Calculations on In3Al4P3As4 [No. 160] with r²SCAN+rVV10 yield a theoretical band-gap energy of 1.30 eV.
Calculations on Sc6GaN7 [No. 71] with MACE-MPA-0 (machine-learned potential) (remark: without LO-TO splitting) yield a maximum zone-center phonon frequency (no LO-TO splitting) of 620 cm-1.
With PET-OMAD-S (machine-learned potential), we obtain for RhAsSe [P213] a longitudinal wave speed cL in a polycrystal of 5.375 km s⁻¹, a S-wave velocity of the polycrystalline material of 3.054 km s⁻¹ and a ΘD (elastic) of 390.8 K.
With r²SCAN+rVV10, we obtain for W2TiMoTe8 [No. 187] (-0.75% uniaxial strain along [11-20]) (remark: without LO-TO splitting) a maximum zone-center phonon frequency (no LO-TO splitting) of 298 cm-1.